DFT results

| crystal | space group | case | functional | remark | result |
|---|---|---|---|---|---|
| Cd4 Hg1 Se2 Te3 | No. 44 | biaxially strained by +0.5% in the (100) plane | DFT (PBEsol) | - | elastic strain energy 0.253 meV/atom; mean in-plane normal stress in the tension-positive convention 0.346 GPa |
| Cd1 S2 Zn1 | No. 156 | biaxially strained by -2.4% in the (10-10) plane | PET-OMat-S (machine-learned potential) | - | elastic strain energy 8.446 meV/atom; mean in-plane normal stress in the tension-positive convention -2.441 GPa |
| Ge1 Si3 | No. 115 | biaxially strained by -1.5% in the (001) plane | PET-OMat-S (machine-learned potential) | - | elastic strain energy 4.608 meV/atom; mean in-plane normal stress in the tension-positive convention -2.380 GPa |
| CdMgSn2O6 | R3 | -2.4% biaxial strain in the (11-20) plane | MACE-MPA-0 (machine-learned potential) | - | elastic strain energy 10.65 meV/atom; mean in-plane normal stress in the tension-positive convention -5.899 GPa |
| NbMoO5 | Amm2 | +2% biaxial strain in the (010) plane | PET-OMat-S (machine-learned potential) | - | elastic strain energy 12.51 meV/atom; mean in-plane normal stress in the tension-positive convention 6.829 GPa |
| Cd3 Te4 Zn1 | No. 215 | uniaxial strain ε = -1.2% along [110] | DFT-LDA | - | elastic strain energy 0.782 meV/atom; σ_uniaxial (tensile > 0) -0.596 GPa |
| Hg1 Se1 Te2 Zn2 | No. 156 | biaxially strained by -1.2% in the (0001) plane | Stillinger-Weber (force field) | - | elastic strain energy 2.192 meV/atom; mean in-plane normal stress in the tension-positive convention -1.089 GPa |
| Ba1 Br1 Cu2 P1 | No. 107 | biaxially strained by +3% in the (001) plane | DFT (PBE) | - | elastic strain energy 11.34 meV/atom; mean in-plane normal stress in the tension-positive convention 2.463 GPa |
| Hf2 Nb1 O8 Zr1 | No. 38 | uniaxial strain ε = +1.5% along [100] | PET-OMat-S (machine-learned potential) | - | elastic strain energy 1.670 meV/atom; σ_uniaxial (tensile > 0) 3.227 GPa |
| Ga1 In2 N5 Sc2 | No. 8 | [100]–[010] shear strain: +3% | MACE-MPA-0 (machine-learned potential) | - | elastic strain energy 2.251 meV/atom; shear stress τ 1.987 GPa |
| Pb2 S1 Se1 Sn2 Te2 | No. 6 | biaxially strained by +0.5% in the (001) plane | DFT (PBE) | - | elastic strain energy 0.292 meV/atom; mean in-plane normal stress in the tension-positive convention 0.317 GPa |
| In4 O4 S1 Se1 | No. 187 | biaxially strained by -1% in the (0001) plane | r2SCAN meta-GGA | - | elastic strain energy 2.209 meV/atom; mean in-plane normal stress in the tension-positive convention -2.157 GPa |
| Mo2 S1 Se1 Te2 | No. 156 | biaxially strained by +0.75% in the (0001) plane | PBE+D3(BJ) | - | elastic strain energy 1.305 meV/atom; mean in-plane normal stress in the tension-positive convention 1.482 GPa |
| Cd2 F6 Pb1 | No. 139 | biaxially strained by -1.5% in the (001) plane | DFT (PBEsol) | - | elastic strain energy 3.267 meV/atom; mean in-plane normal stress in the tension-positive convention -2.419 GPa |
| CaGaGeH | P3m1 | +2% biaxial strain in the (0001) plane | DFT (PBEsol) | - | elastic strain energy 7.013 meV/atom; mean in-plane normal stress in the tension-positive convention 3.219 GPa |
| O3 Rb2 Te1 | No. 12 | biaxially strained by -1% in the (010) plane | DFT (PBEsol) | - | elastic strain energy 0.710 meV/atom; mean in-plane normal stress in the tension-positive convention -0.379 GPa |
| Ta3AlC2 MAX phase | - | (0001)-plane biaxial strain: +3.6%, cell clamped out of plane | MACE-MPA-0 (machine-learned potential) | - | elastic strain energy 55.55 meV/atom; mean in-plane normal stress in the tension-positive convention 16.88 GPa |
| rhombohedral LaAlO3 | R-3c | -2% biaxial strain in the (0001) plane | DFT (PBEsol) | - | elastic strain energy 12.80 meV/atom; mean in-plane normal stress in the tension-positive convention -9.460 GPa |
| Mo1 O12 W3 | No. 75 | biaxially strained by -1.5% in the (001) plane | DFT (PBE) | - | elastic strain energy 2.499 meV/atom; mean in-plane normal stress in the tension-positive convention -2.001 GPa |
| orthorhombic Ni2Ge | - | [010]–[001] shear strain: +2.25% | DFT (PBE) | - | elastic strain energy 0.626 meV/atom; shear stress τ 0.792 GPa |
| Ta3W2Ru5 | P2/m | +2% biaxial strain in the (001) plane, other dimensions held | MACE-MPA-0 (machine-learned potential) | - | elastic strain energy 23.06 meV/atom; mean in-plane normal stress in the tension-positive convention 11.20 GPa |
| Li4PbSe2I2 | P4/mmm | +1.2% uniaxial strain along [100] | DFT (PBE) | - | elastic strain energy 0.366 meV/atom; σ_uniaxial (tensile > 0) 0.374 GPa |
| Bi-I | - | biaxially strained by -0.75% in the (0001) plane | PET-MAD-S 1.6 (machine-learned potential) | - | elastic strain energy 0.745 meV/atom; mean in-plane normal stress in the tension-positive convention -0.450 GPa |
| Ga1 Te1 | - | freestanding sheet, uniaxial strain of +6% in the sheet plane, transverse to the shortest primitive vector, no Poisson relaxation | SevenNet-l3i5 (machine-learned potential) | - | elastic strain energy 18.85 meV/atom; uniaxial membrane stress (negative in compression) 2.649 N/m |
| Ge2 O8 Si1 Sn1 | No. 12 | uniaxial strain ε = -0.5% along [001] | MACE-MPA-0 (machine-learned potential) | - | elastic strain energy 0.160 meV/atom; σ_uniaxial (tensile > 0) -1.032 GPa |
| Ba1 C2 Cl2 N2 Pb1 S2 | No. 6 | uniaxial strain ε = -2.4% along [010] | DFT (PBEsol) | - | elastic strain energy 1.033 meV/atom; σ_uniaxial (tensile > 0) -0.615 GPa |
| Ga1 N2 Sc1 | No. 166 | biaxially strained by +1% in the (0001) plane | PET-OMat-S (machine-learned potential) | - | elastic strain energy 3.041 meV/atom; mean in-plane normal stress in the tension-positive convention 4.535 GPa |
| Ca1 Ni2 O4 | No. 88 | biaxially strained by +3.6% in the (001) plane | MACE-MPA-0 (machine-learned potential) | - | elastic strain energy 9.797 meV/atom; mean in-plane normal stress in the tension-positive convention 3.603 GPa |
| Pb1 S5 Sn4 | No. 139 | biaxially strained by +1.5% in the (001) plane | DFT (PBEsol) | - | elastic strain energy 5.103 meV/atom; mean in-plane normal stress in the tension-positive convention 2.237 GPa |
| Bi3 Sb1 Se6 | - | freestanding sheet, uniaxial strain of +1% in the sheet plane, transverse to the shortest primitive vector | DFT (PBEsol) | - | elastic strain energy 0.524 meV/atom; uniaxial membrane stress (negative in compression) 0.610 N/m |
| Mo1 W1 | No. 65 | biaxially strained by +2% in the (100) plane | r2SCAN meta-GGA | doubtful: it includes the strain energy of another functional's geometry | elastic strain energy 7.949 meV/atom |
| SiGe3 | P3m1 | +1% biaxial strain in the (0001) plane | Tersoff (force field) | - | elastic strain energy 2.587 meV/atom; mean in-plane normal stress in the tension-positive convention 1.861 GPa |